Compound	System	Functional	Remark	Result
anatase TiO2:In,Li (1 In replacing Ti, 1 interstitial Li, 16-formula-unit cell)	lowest-energy config. found, stress σ = 0, s.g. P1	DFT-PBEsol	not checked against measurements; functionals give different space groups	softest optical mode frequency at Γ (49 atoms per cell, LO-TO splitting not included) 60 1/cm; highest optic-mode wavenumber at the Brillouin-zone centre (cell of 49 atoms, LO–TO splitting omitted) 813 1/cm
In-substituted rutile TiO2 with interstitial hydrogen (16-f.u. supercell, 1 In_Ti, 1 H_i)	lowest-energy config. found, stress σ = 0, s.g. P1	DFT-PBEsol	not checked against measurements; the rutile cell can't hold a distortion that may lower it	softest optical mode frequency at Γ (49 atoms per cell, LO-TO splitting not included) 52 1/cm; highest optic-mode wavenumber at the Brillouin-zone centre (cell of 49 atoms, LO–TO splitting omitted) 3276 1/cm
anatase TiO2:Er,H (1 Er replacing Ti, 1 interstitial H, 16-formula-unit cell)	most stable configuration found, stress-free, Pm symmetry	DFT-PBEsol	not checked against measurements	softest optical mode frequency at Γ (49 atoms per cell, LO-TO splitting not included) 58 1/cm; highest optic-mode wavenumber at the Brillouin-zone centre (cell of 49 atoms, LO–TO splitting omitted) 3425 1/cm
perovskite BaTiO3 with 1 Zn and 2 Ta both substituting for Ti per 8 formula units	most stable ordering identified (Cm), optimized at zero stress	DFT-PBEsol	not checked against measurements	softest optical mode frequency at Γ (40 atoms per cell, LO-TO splitting not included) 85 1/cm; highest optic-mode wavenumber at the Brillouin-zone centre (cell of 40 atoms, LO–TO splitting omitted) 804 1/cm
Ruddlesden-Popper Sr4Ti3O10 with 2 K for Sr and 2 Ta for Ti in 2 formula units	lowest arrangement found, stress-free, space group C2	DFT-PBEsol	not checked against measurements; the Ruddlesden-Popper cell can't hold tilts that may lower it	softest optical mode frequency at Γ (34 atoms per cell, LO-TO splitting not included) 38 1/cm; highest optic-mode wavenumber at the Brillouin-zone centre (cell of 34 atoms, LO–TO splitting omitted) 858 1/cm
Na/Nb co-doped SrTiO3 perovskite (1 Na replacing Sr and 1 Nb replacing Ti per 8 f.u.)	SQS, no configurational averaging, zero stress, space group: Cm	DFT-PBEsol	not checked against measurements	softest optical mode frequency at Γ (40 atoms per cell, LO-TO splitting not included) 32 1/cm; highest optic-mode wavenumber at the Brillouin-zone centre (cell of 40 atoms, LO–TO splitting omitted) 845 1/cm
rock-salt-structured MgO with Mg-site Be substitution (8 in 16 f.u.)	one SQS realization, zero-stress geometry, s.g. P1	DFT-PBEsol	not checked against measurements; the rock-salt cell is probably only metastable; the rock-salt cell is far from its ideal form	softest optical mode frequency at Γ (32 atoms per cell, LO-TO splitting not included) 120 1/cm
(La + Cl)-doped rutile TiO2 (16-f.u. cell, 1 Ti replaced with La, 1 O replaced with Cl)	most stable ordering identified (Cm), optimized at zero stress	DFT-PBEsol	not checked against measurements; the rutile cell can't hold a distortion that may lower it; its symmetry isn't settled; a negative frequency is imaginary	softest optical mode frequency at Γ (48 atoms per cell, LO-TO splitting not included) -14 1/cm; highest optic-mode wavenumber at the Brillouin-zone centre (cell of 48 atoms, LO–TO splitting omitted) 820 1/cm
(111) CaTiO3/CaZrO3 perovskite SL	alternating 2 and 2 cation planes, zero stress, space group Pc	DFT-PBEsol	not checked against measurements	softest optical mode frequency at Γ (40 atoms per cell, LO-TO splitting not included) 93 1/cm; highest optic-mode wavenumber at the Brillouin-zone centre (cell of 40 atoms, LO–TO splitting omitted) 787 1/cm